DFT results

1. V_O–S complex near the a-SiO2/a-InGaZnO4 interface, 1.3 Å deep in a-InGaZnO4, measured from interface 1: HSE06 (remark: one site in one model) net spin moment (charge state +3) 1 μB, length of the S atom's shortest bond, to O (charge state +3) 1.558 Å, intrinsic atomic orbital (IAO) charge of the S atom (charge state +3) 0.54 e, largest Hirshfeld spin of one atom, on S (charge state +3) 0.65 μB
2. interstitial C near the SiO2/4H-SiC interfaces on both polar faces, 6.8 Å deep in the 4H-SiC from interface 1, Si face (0001) in contact with SiO2, bonds to 1 C + 2 Si in charge state +2, to 1 C + 3 Si in charge state -2: HSE06 (remark: one site in one model) net spin moment (charge state -1) 1 μB, length of the C atom's shortest bond, to C (charge state -1) 1.427 Å, intrinsic atomic orbital (IAO) charge of the C atom (charge state -1) -0.66 e, largest Hirshfeld spin of one atom, on C (charge state -1) 0.46 μB